Relaxed structures from a DFT study of these cases:
- Zn on In's site with added H near the interface of amorphous HfO2 on amorphous In2O3
- Zn on In's site near the interface of amorphous HfO2 on amorphous In2O3

They can include metastable forms and reference structures, such as a clean host or a free molecule. Learned potentials proposed many of the starting structures, and made any amorphous part.

A periodic cell (Hf40In51O158Zn, charge -1), relaxed in r2SCAN:
250
Lattice="11 0 0 0 11 0 0 0 26.2338" pbc="T T T"
O 10.913 9.518 0.058
O 9.523 7.148 0.213
Hf 7.729 8.227 0.214
O 5.906 9.535 0.198
Hf 5.486 5.585 0.289
O 0.031 4.624 0.437
In 9.87 0.287 0.587
O 1.113 0.857 0.58
O 3.86 6.606 0.622
O 7.77 0.898 0.718
In 1.789 5.804 0.73
O 2.751 3.756 1.002
O 2.874 9.708 1.159
In 5.767 0.403 1.361
In 0.81 2.962 1.448
O 3.813 1.334 1.589
In 4.455 8.407 1.611
O 6.522 7.352 1.732
O 8.713 9.342 1.687
O 9.948 2.019 1.853
In 7.981 2.934 2.035
In 10.726 8.415 2.006
O 5.592 4.694 2.057
O 1.507 7.357 2.206
In 2.179 0.193 2.483
O 6.136 2.08 2.601
In 4.204 3.152 2.692
O 1.084 4.833 2.921
O 8.317 4.824 2.936
O 5.606 10.073 3.062
O 0.252 10.235 3.152
O 1.426 2.002 3.303
In 7.471 9.096 3.324
In 6.551 5.949 3.445
O 4.319 7.504 3.538
In 10.196 5.322 3.673
O 9.959 7.417 3.744
In 10.313 1.398 3.863
In 2.402 6.488 3.89
O 8.288 2.057 4.051
O 3.534 4.567 4.206
In 6.39 0.998 4.499
O 2.759 10.57 4.474
O 4.365 2.079 4.587
O 7.171 7.556 4.619
O 10.464 3.404 4.661
In 1.595 3.66 4.728
O 7.969 10.481 4.768
In 4.327 9.07 4.99
In 0.932 9.679 5.18
O 6.527 4.954 5.357
O 2.339 8.084 5.385
In 8.418 3.524 5.602
O 10.725 0.487 5.669
O 1.317 5.597 5.68
In 9.023 7.442 5.684
In 4.883 3.705 5.823
O 9.378 5.426 5.876
O 5.16 10.832 5.969
In 3.251 0.93 6.067
O 6.74 2.361 6.204
O 10.392 8.866 6.432
O 1.862 2.588 6.497
In 9.018 10.519 6.55
O 4.791 7.989 6.78
In 6.144 6.307 7.022
In 2.726 6.7 7.034
O 4.309 5.205 7.208
O 7.717 7.706 7.33
O 9.643 2.942 7.368
In 10.804 4.884 7.408
O 1.898 10.861 7.409
In 0.345 1.5 7.521
O 4.308 2.299 7.452
In 6.016 1.097 7.693
O 7.419 10.512 7.853
O 1.757 5.023 8.269
In 5.881 9.066 8.312
O 10.464 6.707 8.434
O 10.131 10.982 8.359
O 7.427 4.976 8.474
In 3.019 3.452 8.573
O 1.931 7.83 8.562
In 0.191 8.96 8.586
O 4.626 10.778 8.857
In 8.515 6.906 9.114
O 5.91 7.14 9.246
O 1.539 2.023 9.348
In 8.547 3.257 9.295
In 2.579 0.073 9.464
O 6.976 1.714 9.471
O 10.368 4.268 9.607
O 9.438 8.819 9.77
In 1.248 6.183 9.91
In 8.567 10.803 9.881
In 5.98 5.072 10.027
O 4.203 4.056 10.16
O 6.654 9.723 10.336
O 1.237 9.833 10.448
In 5.585 0.526 10.712
O 9.41 1.71 10.72
In 0.263 2.904 10.961
O 2.937 6.946 11.119
O 7.982 6.974 11.139
Zn 6.128 7.899 11.149
O 3.601 0.79 11.215
O 7.576 4.116 11.189
O 1.55 4.557 11.478
O 0.236 7.054 11.511
O 5.587 6 11.885
In 9.526 8.216 11.867
In 1.849 8.492 11.942
In 3.587 5.141 11.953
O 8.884 10.238 12.076
O 6.63 1.018 12.409
In 8.147 2.492 12.352
O 0.954 1.637 12.679
O 10.086 3.67 12.778
In 7.586 5.643 12.799
In 3.099 1.904 12.856
O 5.896 8.708 12.932
In 0.092 5.483 12.985
O 4.355 3.472 13.13
In 10.486 0.051 13.162
O 0.11 9.068 13.316
In 7.18 10.257 13.407
O 9.325 6.76 13.487
O 3.136 8.891 13.541
O 9.189 1.557 13.979
O 7.164 3.605 14.121
O 3.809 5.834 14.075
O 1.376 4.087 14.252
Hf 4.712 7.727 14.269
O 3.69 0.853 14.535
O 6.385 6.169 14.482
Hf 0.072 2.66 14.556
Hf 5.224 4.264 14.801
O 0.66 6.52 14.768
O 8.609 9.275 14.781
In 2.243 10.318 14.79
O 0.514 0.556 15.047
O 6.873 0.42 15.197
Hf 10.341 8.064 15.186
Hf 2.298 5.563 15.524
Hf 7.903 2.276 15.588
O 9.634 3.668 15.631
O 5.867 8.428 15.672
O 1.11 8.893 15.782
O 3.479 3.857 15.915
O 3.298 7.24 16.148
O 5.843 2.662 16.214
O 9.062 6.562 16.231
Hf 4.849 0.628 16.259
Hf 7.001 6.941 16.407
O 3.621 9.981 16.428
O 9.155 0.908 16.592
O 0.876 2.484 16.561
Hf 8.084 10.163 16.575
O 5.643 5.382 16.668
O 9.927 9.242 16.98
Hf 9.324 4.807 17.265
Hf 2.372 8.588 17.327
Hf 0.084 0.844 17.413
O 1.719 5.113 17.402
O 7.986 3.289 17.451
O 6.251 10.865 17.529
O 7.46 8.475 17.639
O 3.613 1.294 17.677
Hf 2.53 3.168 17.658
Hf 6.202 4.063 18
O 0.725 7.495 18.126
O 1.296 10.361 18.084
O 7.576 5.697 18.233
O 4.355 3.571 18.543
O 10.559 4.528 18.766
O 8.511 10.345 18.841
O 1.448 1.728 18.945
O 10.041 1.621 19.027
Hf 10.192 8.707 18.96
Hf 6.547 9.72 19.134
O 3.152 9.051 19.235
Hf 2.875 0.178 19.382
Hf 1.208 5.885 19.355
O 5.789 7.907 19.465
O 2.088 3.937 19.647
O 3.158 6.276 19.629
O 9.039 7.343 19.834
O 4.925 10.773 19.906
Hf 0.199 3.007 20.119
O 6.119 4.535 20.082
Hf 7.135 6.48 20.209
Hf 8.924 0.638 20.431
O 10.516 10.053 20.403
Hf 4.063 3.743 20.519
O 7.186 1.856 20.575
O 0.467 7.587 20.618
Hf 4.007 7.701 20.568
O 3.646 1.768 20.769
O 7.167 10.303 21.058
O 0.27 5.029 21.169
O 1.971 10.797 21.234
O 9.56 2.566 21.32
O 8.424 5.218 21.27
Hf 5.597 0.839 21.512
O 5.489 6.683 21.573
Hf 7.443 3.549 21.808
Hf 9.873 6.636 21.843
Hf 0.876 9.191 21.831
O 1.075 2.565 21.987
O 3.185 4.78 21.989
O 7.819 7.665 21.971
O 5.359 2.918 22.129
O 2.77 8.087 22.11
O 9.265 0.225 22.393
O 10.018 8.613 22.682
O 4.264 10.995 22.738
Hf 2.474 1.138 22.83
Hf 8.037 9.635 22.898
Hf 1.292 4.536 23.019
O 6.482 4.812 23.216
O 0.595 6.535 23.234
Hf 10.226 1.875 23.264
Hf 6.571 6.822 23.408
O 6.788 0.346 23.532
O 8.187 2.788 23.47
Hf 4.444 4.452 23.609
O 6.183 8.855 23.64
O 0.792 0.641 23.739
O 3.009 2.87 23.831
O 9.125 6.358 23.866
O 1.181 9.081 23.895
O 10.722 3.754 24.001
O 4.632 6.461 24.087
Hf 2.662 7.351 24.082
O 2.512 5.285 24.475
Hf 5.061 10.349 24.538
Hf 10.485 7.932 24.714
O 8.612 9.103 24.823
O 3.132 0.469 24.874
O 3.567 8.961 24.924
O 9.398 1.197 25.007
Hf 7.463 1.831 25.102
In 9.421 4.888 25.396
O 4.974 3.946 25.511
O 6.904 6.61 25.483
O 5.501 1.198 25.571
Hf 1.853 10.099 25.646
O 1.3 7.397 25.651
In 3.557 2.288 25.885
O 7.901 3.625 26.168

A periodic cell (Hf40In51O158Zn, net moment 1 μB), relaxed in r2SCAN:
250
Lattice="11 0 0 0 11 0 0 0 26.2338" pbc="T T T"
O 10.885 9.495 0.009
Hf 7.725 8.136 0.205
Hf 5.619 5.466 0.331
O 9.532 7.143 0.252
O 5.839 9.463 0.268
O 0.002 4.577 0.426
In 1.831 5.692 0.539
O 3.925 6.433 0.523
In 9.839 0.241 0.629
O 1.068 0.835 0.578
O 7.735 0.878 0.745
O 2.729 3.681 0.998
O 2.792 9.679 1.114
In 5.732 0.347 1.395
In 0.773 2.914 1.434
In 4.309 8.284 1.396
O 3.785 1.275 1.601
O 6.54 7.158 1.631
O 8.678 9.337 1.657
O 9.909 1.988 1.9
In 10.744 8.313 1.883
In 7.936 2.878 2.066
O 5.608 4.591 2.113
O 1.538 7.233 2.054
In 2.128 0.147 2.461
O 6.111 2.013 2.648
In 4.2 3.067 2.709
O 1.043 4.751 2.923
O 8.271 4.719 3.105
O 0.216 10.161 3.072
O 5.622 10.174 3.232
O 1.378 1.948 3.304
In 7.485 9.197 3.312
O 4.291 7.496 3.38
In 6.494 5.946 3.455
In 10.188 5.322 3.654
O 10.046 7.436 3.721
In 2.388 6.423 3.765
In 10.288 1.414 3.926
O 8.257 1.997 4.105
O 3.523 4.52 4.185
O 7.149 7.598 4.491
O 2.684 10.558 4.516
In 6.35 0.956 4.583
O 4.354 2.01 4.657
In 1.592 3.597 4.685
O 10.442 3.405 4.764
In 4.259 9.051 4.844
O 7.915 10.431 4.919
In 0.805 9.565 5.046
O 2.266 8.024 5.234
O 6.45 5.035 5.421
In 8.332 3.607 5.515
O 1.293 5.564 5.606
In 8.952 7.519 5.592
O 10.714 0.442 5.7
In 4.833 3.73 5.822
O 9.315 5.506 5.767
In 3.213 0.864 6.148
O 6.708 2.415 6.22
O 5.1 10.69 6.166
O 1.835 2.553 6.467
O 10.364 8.856 6.472
O 4.631 7.936 6.654
In 8.983 10.512 6.665
In 2.668 6.716 6.953
In 10.83 4.928 7.123
In 6.048 6.377 7.144
O 4.229 5.209 7.25
O 7.655 7.846 7.193
O 4.232 2.341 7.443
O 9.645 3.119 7.44
In 0.313 1.582 7.529
O 1.878 10.897 7.626
In 6.029 1.391 7.881
In 5.673 9.366 7.957
O 7.393 10.767 8.047
O 1.646 5.022 8.193
O 10.106 0.114 8.399
O 1.604 7.694 8.415
In 2.982 3.547 8.558
O 7.285 5.191 8.598
O 10.14 6.288 8.617
In 0.371 9.304 8.588
O 4.689 0.01 9.013
In 8.248 7.2 9.128
O 5.973 7.711 9.173
In 8.644 3.538 9.335
O 1.465 2.146 9.373
In 2.642 0.323 9.637
O 6.636 2.443 9.589
O 9.548 8.87 9.667
O 10.427 4.473 9.894
In 1.134 6.115 9.885
In 8.621 10.845 9.986
O 4.051 4.071 10.221
In 5.995 4.611 10.17
O 1.373 9.903 10.438
O 9.322 1.894 10.622
O 6.728 10.136 10.812
In 5.569 0.902 10.867
O 2.913 6.988 10.927
In 0.302 2.872 11.082
Zn 5.974 8.076 11.127
O 7.914 7.33 11.198
O 7.763 4.349 11.329
O 3.578 1.11 11.354
O 0.277 7.085 11.497
O 1.589 4.579 11.563
O 5.615 6.053 11.675
In 9.637 8.301 11.83
In 1.915 8.502 11.896
In 3.618 5.34 11.976
O 9.052 10.335 12.036
In 8.244 2.673 12.445
O 6.691 1.29 12.534
O 0.915 1.59 12.767
O 10.178 3.675 12.849
In 7.514 5.965 12.772
In 2.982 2.228 13.028
In 0.106 5.509 12.953
O 4.443 3.658 13.13
O 5.849 8.68 13.06
In 7.151 10.313 13.143
O 0.217 9.038 13.299
O 9.382 6.833 13.473
O 3.16 8.939 13.493
In 10.361 10.93 13.5
O 9.222 1.61 14.026
O 3.871 6.054 14.094
O 7.21 3.63 14.229
O 1.554 3.955 14.241
O 3.621 0.98 14.568
Hf 0.117 2.647 14.598
O 6.435 6.198 14.562
Hf 4.655 8.002 14.604
O 8.81 9.439 14.607
In 2.26 10.36 14.728
Hf 5.338 4.325 14.825
O 0.705 6.425 14.753
O 6.869 0.37 15.129
Hf 10.409 8.027 15.127
O 0.528 0.537 15.163
Hf 2.383 5.53 15.508
Hf 7.914 2.223 15.611
O 9.682 3.648 15.654
O 1.195 8.827 15.698
O 6.276 8.516 15.777
O 3.562 3.877 15.928
O 3.871 9.734 16.034
Hf 4.902 0.597 16.167
O 5.875 2.61 16.245
O 9.137 6.525 16.244
O 3.383 7.174 16.292
Hf 7.114 6.866 16.491
Hf 8.047 10.069 16.457
O 9.128 0.827 16.575
O 0.885 2.468 16.601
O 5.704 5.347 16.728
O 9.994 9.294 16.867
Hf 9.374 4.74 17.285
Hf 2.317 8.538 17.327
Hf 0.093 0.785 17.391
O 1.732 5.075 17.374
O 8.034 3.225 17.479
O 6.24 10.739 17.479
O 3.643 1.163 17.606
Hf 2.562 3.138 17.643
O 7.793 8.377 17.774
O 1.484 10.406 17.883
Hf 6.237 3.974 18.016
O 0.686 7.5 18.103
O 7.64 5.613 18.266
O 4.392 3.433 18.554
O 10.599 4.471 18.783
Hf 9.948 8.624 18.815
O 8.495 10.38 18.807
O 1.492 1.684 18.948
O 10.074 1.576 19.033
Hf 6.577 9.684 19.117
O 3.181 9.05 19.164
Hf 1.209 5.845 19.346
Hf 2.916 0.158 19.355
O 5.829 7.845 19.357
O 2.123 3.904 19.633
O 3.152 6.27 19.575
O 9.057 7.207 19.893
O 4.957 10.72 19.911
Hf 0.232 2.944 20.126
O 6.122 4.467 20.091
Hf 7.142 6.407 20.211
O 10.507 9.916 20.248
Hf 8.946 0.6 20.419
Hf 4.083 3.673 20.523
Hf 4.025 7.688 20.49
O 7.204 1.8 20.589
O 0.499 7.438 20.621
O 3.668 1.706 20.779
O 7.19 10.243 21.054
O 0.283 4.922 21.182
O 1.936 10.755 21.205
O 9.581 2.493 21.342
O 8.428 5.137 21.284
Hf 5.62 0.779 21.526
O 5.479 6.668 21.497
Hf 0.854 9.105 21.722
Hf 7.449 3.49 21.83
Hf 9.905 6.534 21.827
O 1.091 2.476 21.989
O 3.194 4.722 21.986
O 7.805 7.594 21.992
O 2.788 8.077 22.03
O 5.371 2.85 22.152
O 9.33 0.126 22.372
O 10.019 8.527 22.63
O 4.264 10.931 22.734
Hf 2.474 1.067 22.817
Hf 8.053 9.562 22.88
Hf 1.32 4.45 23.014
O 6.46 4.788 23.19
O 0.671 6.473 23.189
Hf 10.234 1.792 23.284
Hf 6.478 6.81 23.365
O 6.796 0.321 23.527
O 8.209 2.78 23.517
Hf 4.444 4.396 23.615
O 6.167 8.838 23.638
O 0.818 0.605 23.821
O 2.999 2.82 23.817
O 1.165 9.047 23.813
O 9.24 6.276 23.889
O 4.556 6.439 23.948
O 10.76 3.661 24.009
Hf 2.631 7.316 23.99
O 2.498 5.229 24.513
Hf 5.039 10.309 24.536
Hf 10.484 7.874 24.671
O 8.596 9.013 24.793
O 3.146 0.43 24.869
O 3.535 8.911 24.913
O 9.368 1.13 25.025
Hf 7.441 1.774 25.109
In 9.417 4.761 25.342
O 6.901 6.557 25.4
O 4.994 3.878 25.506
O 5.493 1.127 25.591
O 1.29 7.377 25.597
Hf 1.792 10.089 25.557
In 3.549 2.241 25.88
O 7.841 3.618 26.206

A periodic cell (Hf40In51O158Zn, charge +1), relaxed in r2SCAN:
250
Lattice="11 0 0 0 11 0 0 0 26.2338" pbc="T T T"
O 10.89 9.505 0.026
Hf 7.715 8.16 0.223
Hf 5.52 5.535 0.292
O 9.518 7.171 0.275
O 5.839 9.498 0.261
O 10.966 4.578 0.438
O 3.835 6.501 0.535
In 9.832 0.246 0.624
O 1.075 0.852 0.564
O 7.739 0.874 0.737
In 1.767 5.717 0.66
O 2.717 3.704 0.991
O 2.795 9.713 1.128
In 5.735 0.378 1.388
In 0.769 2.906 1.396
In 4.317 8.328 1.433
O 3.789 1.306 1.597
O 6.463 7.239 1.644
O 8.662 9.351 1.688
O 9.911 1.991 1.884
In 10.715 8.369 1.918
In 7.948 2.892 2.033
O 5.566 4.649 2.067
O 1.507 7.316 2.109
In 2.136 0.18 2.468
O 6.115 2.058 2.629
In 4.198 3.104 2.695
O 1.05 4.818 2.899
O 8.272 4.757 3.009
O 0.2 10.229 3.096
O 5.613 10.208 3.233
O 1.382 1.991 3.285
In 7.456 9.203 3.337
In 6.513 5.949 3.415
O 4.254 7.539 3.415
In 10.167 5.353 3.612
O 10.029 7.47 3.741
In 2.366 6.484 3.806
In 10.299 1.432 3.904
O 8.263 2.019 4.092
O 3.519 4.537 4.187
O 7.141 7.585 4.504
O 2.682 10.594 4.515
In 6.354 0.989 4.564
O 4.37 2.016 4.649
O 10.44 3.442 4.728
In 1.584 3.637 4.665
In 4.238 9.08 4.869
O 7.876 10.443 4.954
In 0.805 9.624 5.069
O 2.256 8.079 5.299
O 6.451 5.01 5.377
In 8.348 3.6 5.526
O 1.305 5.605 5.599
In 8.958 7.553 5.61
O 10.705 0.501 5.705
O 9.276 5.526 5.717
In 4.82 3.736 5.811
In 3.212 0.897 6.145
O 6.724 2.409 6.227
O 5.089 10.695 6.19
O 1.846 2.587 6.447
O 10.342 8.921 6.477
O 4.645 7.931 6.672
In 8.976 10.589 6.673
In 6.083 6.368 7.047
In 2.683 6.73 6.985
In 10.805 5.009 7.086
O 7.604 7.886 7.185
O 4.258 5.223 7.256
O 4.233 2.362 7.449
O 9.654 3.174 7.445
In 0.325 1.63 7.524
O 1.88 10.918 7.607
In 6.032 1.425 7.899
In 5.684 9.393 7.917
O 7.402 10.798 8.118
O 1.637 5.04 8.172
O 10.113 0.165 8.397
O 10.186 6.47 8.453
O 1.639 7.733 8.451
In 2.975 3.573 8.557
O 7.308 5.231 8.581
In 0.349 9.316 8.561
O 4.706 0.038 9.042
In 8.32 7.219 9.074
O 6.006 7.814 9.219
O 1.48 2.161 9.366
In 8.675 3.566 9.36
In 2.636 0.342 9.623
O 6.64 2.475 9.603
O 9.542 8.932 9.681
In 0.977 6.09 9.837
O 10.449 4.419 10.002
In 8.639 10.878 9.998
In 5.997 4.648 10.121
O 4.068 4.077 10.219
O 1.356 9.927 10.412
O 9.286 1.885 10.65
O 2.843 6.961 10.847
In 5.525 0.932 10.877
O 6.616 10.061 10.942
In 0.304 2.844 11.101
O 7.944 7.328 11.142
Zn 6.009 8.139 11.103
O 3.544 1.15 11.366
O 7.691 4.37 11.384
O 0.253 7.079 11.495
O 1.593 4.573 11.598
O 5.568 6.197 11.562
In 9.637 8.318 11.826
In 1.899 8.501 11.829
In 3.593 5.352 11.932
O 9.011 10.331 12.044
O 6.72 1.244 12.489
In 8.246 2.678 12.475
In 7.478 6.043 12.733
O 0.897 1.56 12.773
O 10.17 3.662 12.91
In 0.078 5.502 12.934
In 2.964 2.274 13.054
O 4.473 3.694 13.101
O 5.967 8.519 13.053
In 7.151 10.281 13.189
O 0.258 9.04 13.279
O 3.2 8.992 13.396
O 9.364 6.851 13.465
In 10.355 10.901 13.512
O 9.228 1.569 14.048
O 3.743 6.115 13.999
O 1.602 3.875 14.233
O 7.217 3.467 14.271
O 3.64 0.965 14.549
O 6.396 6.038 14.507
Hf 0.116 2.617 14.607
Hf 4.535 7.978 14.573
O 8.873 9.426 14.613
In 2.245 10.358 14.673
Hf 5.385 4.19 14.839
O 0.678 6.346 14.778
O 6.892 0.304 15.115
Hf 10.404 7.969 15.14
O 0.538 0.521 15.183
Hf 2.393 5.469 15.478
O 6.307 8.465 15.534
Hf 7.948 2.131 15.668
O 9.677 3.562 15.708
O 1.191 8.828 15.697
O 3.586 3.824 15.908
O 3.863 9.684 15.991
Hf 4.904 0.573 16.169
O 9.076 6.422 16.19
O 5.883 2.527 16.271
O 3.418 7.138 16.26
Hf 7.087 6.779 16.407
Hf 8.054 9.977 16.466
O 9.171 0.712 16.611
O 0.919 2.467 16.604
O 5.712 5.264 16.711
O 9.883 8.978 16.925
Hf 9.352 4.7 17.307
Hf 2.368 8.535 17.304
Hf 0.127 0.807 17.418
O 1.804 5.044 17.376
O 8.035 3.161 17.529
O 6.269 10.755 17.468
O 3.599 1.078 17.583
Hf 2.59 3.105 17.648
O 7.431 8.345 17.643
O 1.355 10.305 17.987
Hf 6.254 3.933 18.051
O 0.81 7.441 18.087
O 7.628 5.594 18.26
O 4.421 3.344 18.565
O 10.63 4.463 18.763
O 8.55 10.216 18.818
Hf 10.198 8.615 18.947
O 10.072 1.566 19.027
O 1.504 1.657 18.954
Hf 6.573 9.673 19.116
O 3.223 9.023 19.152
Hf 1.268 5.81 19.332
Hf 2.923 0.126 19.396
O 5.822 7.871 19.489
O 2.145 3.874 19.626
O 3.203 6.227 19.614
O 9.051 7.274 19.832
O 4.968 10.741 19.901
Hf 0.238 2.936 20.127
O 6.122 4.473 20.093
Hf 7.146 6.418 20.217
Hf 8.957 0.56 20.416
O 10.555 9.987 20.362
Hf 4.098 3.659 20.53
O 7.219 1.797 20.573
O 0.479 7.513 20.566
Hf 4.032 7.66 20.553
O 3.658 1.692 20.802
O 7.201 10.247 21.047
O 0.308 4.948 21.152
O 1.986 10.716 21.231
O 9.594 2.484 21.328
O 8.453 5.146 21.261
Hf 5.64 0.776 21.532
O 5.48 6.622 21.554
Hf 7.473 3.486 21.817
Hf 9.906 6.555 21.831
Hf 0.886 9.111 21.808
O 1.102 2.48 21.982
O 3.207 4.713 21.978
O 7.821 7.586 21.979
O 5.391 2.848 22.137
O 2.781 8.044 22.086
O 9.298 0.145 22.383
O 10.019 8.536 22.656
O 4.278 10.923 22.733
Hf 2.504 1.079 22.817
Hf 8.047 9.567 22.889
Hf 1.326 4.465 23.002
O 6.492 4.77 23.201
O 0.65 6.483 23.17
Hf 10.248 1.788 23.273
Hf 6.53 6.788 23.394
O 6.795 0.309 23.518
O 8.226 2.763 23.495
Hf 4.459 4.401 23.608
O 6.171 8.821 23.637
O 0.83 0.577 23.783
O 3.022 2.822 23.814
O 9.207 6.284 23.885
O 1.168 9.023 23.876
O 10.767 3.665 23.994
O 4.609 6.422 24.047
Hf 2.642 7.299 24.066
O 2.511 5.227 24.477
Hf 5.047 10.306 24.542
Hf 10.47 7.874 24.705
O 8.585 9.026 24.808
O 3.155 0.444 24.864
O 3.535 8.92 24.944
O 9.388 1.126 25.015
Hf 7.455 1.77 25.097
In 9.409 4.746 25.32
O 6.918 6.556 25.439
O 4.986 3.896 25.508
O 5.501 1.143 25.576
O 1.251 7.311 25.616
Hf 1.8 10.123 25.576
In 3.562 2.262 25.877
O 7.871 3.577 26.171

A periodic cell (Hf40In51O158Zn, charge +2, net moment 1 μB), relaxed in r2SCAN:
250
Lattice="11 0 0 0 11 0 0 0 26.2338" pbc="T T T"
O 10.871 9.465 0.022
Hf 7.711 8.129 0.191
Hf 5.56 5.459 0.309
O 9.514 7.148 0.292
O 5.834 9.471 0.263
O 10.971 4.535 0.459
In 1.833 5.606 0.484
In 9.788 0.19 0.6
O 1.073 0.774 0.563
O 3.873 6.422 0.582
O 7.72 0.859 0.722
O 2.704 3.629 0.988
O 2.702 9.55 1.191
In 0.752 2.795 1.283
In 5.746 0.341 1.388
In 4.364 8.288 1.398
O 3.787 1.23 1.592
O 6.485 7.213 1.655
O 8.633 9.348 1.672
O 9.899 1.935 1.857
In 10.648 8.361 1.897
In 7.946 2.874 2.034
O 5.591 4.586 2.091
O 1.457 7.182 2.087
In 2.13 0.141 2.463
O 6.122 2.013 2.634
In 4.195 3.042 2.692
O 1.099 5.052 2.887
O 8.292 4.75 3.003
O 0.206 10.187 3.087
O 1.394 2.031 3.227
O 5.604 10.175 3.242
In 7.444 9.163 3.334
In 6.536 5.922 3.408
O 4.268 7.541 3.405
In 10.163 5.379 3.621
O 10.017 7.485 3.733
In 10.31 1.425 3.878
In 2.473 6.464 3.856
O 8.283 2.026 4.094
O 3.522 4.506 4.174
O 7.142 7.555 4.522
O 2.666 10.597 4.518
In 6.37 0.974 4.566
O 4.371 2.002 4.644
O 10.475 3.465 4.614
In 1.591 3.645 4.66
In 4.252 9.099 4.86
O 7.891 10.43 4.922
In 0.798 9.606 5.071
O 2.269 8.071 5.279
O 6.485 4.987 5.36
In 8.373 3.602 5.522
O 1.326 5.582 5.633
In 8.957 7.539 5.624
O 10.702 0.49 5.682
In 4.845 3.72 5.805
O 9.342 5.521 5.762
In 3.209 0.895 6.148
O 6.731 2.404 6.216
O 5.083 10.701 6.192
O 1.832 2.587 6.437
O 10.348 8.895 6.487
O 4.652 7.942 6.669
In 8.971 10.566 6.659
In 6.101 6.372 6.996
In 2.708 6.746 6.993
In 10.849 4.99 7.174
O 4.287 5.23 7.22
O 7.617 7.872 7.203
O 4.237 2.361 7.431
O 9.647 3.158 7.383
In 0.324 1.614 7.51
O 1.875 10.921 7.614
In 6.035 1.405 7.878
In 5.648 9.408 7.947
O 7.401 10.791 8.077
O 1.704 5.081 8.198
O 10.118 0.155 8.38
O 1.631 7.738 8.438
In 2.993 3.562 8.555
O 7.28 5.278 8.574
O 10.129 6.38 8.629
In 0.359 9.322 8.588
O 4.683 0.076 9.056
In 8.197 7.284 9.159
O 1.466 2.176 9.35
In 8.658 3.595 9.31
O 6.01 7.929 9.319
In 2.618 0.343 9.641
O 6.628 2.515 9.565
O 9.531 8.927 9.676
O 10.493 4.467 9.762
In 1.185 6.153 9.897
In 8.679 10.927 9.987
In 6.003 4.656 10.125
O 4.077 4.05 10.224
O 1.349 9.93 10.444
O 9.339 1.94 10.598
In 5.448 1.153 10.856
O 6.733 10.438 10.867
O 2.967 7.012 10.965
In 0.32 2.911 11.063
O 7.898 7.387 11.238
Zn 5.848 7.98 11.228
O 7.795 4.362 11.285
O 3.489 1.188 11.385
O 0.299 7.107 11.486
O 1.602 4.608 11.552
O 5.634 6.015 11.689
In 9.656 8.318 11.833
In 1.922 8.531 11.895
In 3.636 5.328 11.998
O 9.028 10.339 12.044
O 6.766 1.203 12.437
In 8.293 2.691 12.429
O 0.869 1.599 12.754
O 10.191 3.708 12.831
In 7.579 5.957 12.751
In 0.141 5.532 12.958
In 2.92 2.281 13.107
O 4.454 3.646 13.119
O 5.816 8.681 13.052
In 7.179 10.244 13.233
O 0.22 9.056 13.295
In 10.407 10.965 13.438
O 9.43 6.838 13.467
O 3.143 8.986 13.494
O 9.232 1.607 14.012
O 3.932 6.063 14.123
O 7.17 3.479 14.155
O 1.581 3.92 14.221
O 3.614 0.991 14.583
Hf 0.094 2.655 14.61
O 6.601 6.048 14.571
O 8.794 9.401 14.619
Hf 4.576 8.06 14.658
Hf 5.369 4.298 14.819
O 0.744 6.417 14.757
In 2.244 10.38 14.761
O 6.868 0.359 15.107
Hf 10.418 8.021 15.132
O 0.517 0.55 15.159
Hf 2.415 5.518 15.523
Hf 7.923 2.207 15.62
O 9.649 3.658 15.634
O 6.265 8.468 15.739
O 1.196 8.823 15.705
O 3.57 3.854 15.918
O 3.886 9.728 16.014
Hf 4.9 0.607 16.174
O 5.886 2.602 16.25
O 9.177 6.527 16.264
O 3.369 7.186 16.299
Hf 7.129 6.836 16.464
Hf 8.054 10.057 16.467
O 9.127 0.815 16.571
O 0.86 2.479 16.606
O 5.693 5.345 16.719
O 10.001 9.299 16.872
Hf 9.378 4.736 17.296
Hf 0.092 0.775 17.391
O 1.752 5.072 17.379
Hf 2.279 8.519 17.363
O 8.033 3.221 17.48
O 6.239 10.716 17.459
O 3.639 1.155 17.606
Hf 2.559 3.125 17.645
O 7.783 8.362 17.761
O 1.499 10.4 17.87
Hf 6.234 3.974 18.014
O 0.671 7.487 18.128
O 7.64 5.606 18.258
O 4.388 3.427 18.553
O 10.606 4.455 18.788
Hf 9.918 8.608 18.81
O 8.482 10.362 18.802
O 1.489 1.669 18.94
O 10.071 1.551 19.031
Hf 6.563 9.668 19.112
O 3.173 9.03 19.182
Hf 2.914 0.142 19.361
Hf 1.209 5.825 19.367
O 5.828 7.831 19.384
O 2.119 3.885 19.64
O 3.153 6.247 19.595
O 9.059 7.18 19.899
O 4.955 10.717 19.896
Hf 0.228 2.92 20.125
O 6.123 4.456 20.091
Hf 7.14 6.39 20.216
O 10.499 9.881 20.248
Hf 8.938 0.578 20.417
Hf 4.077 3.662 20.521
Hf 4.023 7.666 20.512
O 7.201 1.778 20.589
O 0.512 7.403 20.657
O 3.661 1.691 20.78
O 7.18 10.217 21.052
O 0.278 4.894 21.195
O 1.931 10.729 21.203
O 9.578 2.468 21.338
O 8.425 5.119 21.293
Hf 5.614 0.763 21.519
O 5.475 6.639 21.524
Hf 0.846 9.082 21.732
Hf 7.45 3.468 21.824
Hf 9.902 6.511 21.835
O 1.086 2.449 21.992
O 3.191 4.703 22.001
O 7.806 7.57 22
O 5.37 2.835 22.149
O 2.791 8.049 22.061
O 9.325 0.098 22.366
O 10.018 8.5 22.648
O 4.26 10.903 22.729
Hf 2.467 1.034 22.813
Hf 8.048 9.535 22.875
Hf 1.315 4.42 23.015
O 6.468 4.753 23.213
O 0.654 6.433 23.226
Hf 10.238 1.757 23.27
Hf 6.488 6.774 23.376
O 6.79 0.294 23.519
O 8.222 2.763 23.511
Hf 4.452 4.358 23.609
O 6.171 8.802 23.659
O 0.813 0.559 23.809
O 3.007 2.78 23.82
O 1.163 8.999 23.838
O 9.217 6.252 23.912
O 10.776 3.615 24.034
O 4.567 6.394 24.003
Hf 2.634 7.283 24.008
O 2.49 5.193 24.53
Hf 5.036 10.284 24.525
Hf 10.477 7.835 24.686
O 8.598 9 24.802
O 3.137 0.375 24.884
O 9.364 1.101 25.01
O 3.538 8.869 24.951
Hf 7.435 1.746 25.081
In 9.402 4.7 25.32
O 6.89 6.538 25.432
O 4.973 3.855 25.516
O 5.485 1.11 25.572
O 1.286 7.341 25.634
Hf 1.792 10.029 25.569
In 3.565 2.198 25.863
O 7.838 3.577 26.187
